We ran r2SCAN on an O atom (bonded to 2 Ga and 1 Zn; 2.64 Å from the defect) at interstitial H (charge -1; as H on metal; nearest metals Ga at 1.7 Å, Zn at 1.8 Å, Ga at 2.2 Å, Zn at 3.0 Å and Ga at 3.1 Å) in amorphous Ga-Zn mixed oxide with a molar Ga-to-Zn ratio of 2:1 (remark: not checked against measurements; a learned potential made the glass; usually not the lowest form at this charge; without the cell's charged background, about 0.2 eV higher per unit of positive charge; with the core hole its sign may differ) and found that its initial-state O 1s core-level binding energy shift relative to the O average in the defect-free film is -0.14 eV and its O 1s binding energy shift without final-state effects, relative to the same atom in the absence of the defect is -0.17 eV.

When an O atom (bonded to 1 Ga and 2 Zn; 3.19 Å from the defect) at interstitial H (charge +1; as a hydroxyl; nearest metals Ga at 2.3 Å, Ga at 2.4 Å, Ga at 2.7 Å, Ga at 2.9 Å and Ga at 3.0 Å) in amorphous Ga-Zn mixed oxide with a molar Ga-to-Zn ratio of 5:1 is calculated with r2SCAN (remark: not checked against measurements; a learned potential made the glass; without the cell's charged background, about 0.2 eV higher per unit of positive charge; with the core hole its sign may differ), the initial-state O 1s core-level binding energy shift relative to the O average in the defect-free film is -0.27 eV and the O 1s binding energy shift without final-state effects, relative to the same atom in the absence of the defect is 0.31 eV.